First-principles data

Cr3W3Os2S8 (P1)
functional: HISS
remark: doubtful: the cell isn't fully relaxed
calculated VBM–CBM gap: 1.22 eV

InBN2 (I-42d)
functional: DFT-LDA
average electronic part of the relative permittivity: 6.887
polarization-averaged long-wavelength refractive index: 2.624

Cu3Ag2 (No. 84)
functional: GGA-PBEsol
average DOS within approximately ±0.4 eV of the Fermi level: 0.285 states/eV per atom

spinel GeCu2O4 (No. 141), Ir on the Cu site, 1 out of 8
functional: HSE
energy of substitution: 2.04 eV